Calculated properties

Q: What does r²SCAN give for the (110) orthorhombic Cs2Al2As2O7 surface (Imm2, #44) (outermost layer half a layer of CsO2, subsurface As, from the bulk band edges)?
A: The ionisation energy is 5.69 eV.